First-principles data

| Compound | Space group | Method | Frequency of the lowest Γ-point optical mode (negative values denote imaginary frequencies) [cm-1] |
|---|---|---|---|
| La2LuInO6 | R3 | MACE-MPA-0 (machine-learned potential) | 111.2 |
| Mo1 O6 W1 | Pmm2, #25 | GGA-PBEsol | -287.5 |
| Hg1 P2 Sr2 | Ibam, #72 | PET-OMat-S (machine-learned potential) | 40.25 |
| Ni2NBr | P3m1 | DFT-LDA | 45.34 |